the reaction Ru(acac)2(CO)2* → Ru(acac)2(CO)* + CO* on Ru(0001), acac: acetylacetonate / rev-vdW-DF2 (remark: this method missed its lab check) / intrinsic activation energy of the surface step, from the adsorbed reactant: 0.10 eV / transition-state energy referenced to the vapor-phase reactant: -2.78 eV
CO* dissociation to C* and O* on Mo(110) at a precoverage of 12.5 CO nm⁻², slab area 1.12 × 10⁻¹⁴ cm² per cell / rev-vdW-DF2 (remark: this method missed its lab check on clean surfaces' barriers; the barrier may be too high, as the path starts above the reactants' lowest state) / intrinsic activation energy of the surface step, from the adsorbed reactant: 1.64 eV / reverse activation barrier from the separately adsorbed products: 2.39 eV / transition-state energy referenced to the vapor-phase reactant: 0.50 eV / change in transition-state energy from the clean surface, with both energies relative to the gas: 1.64 eV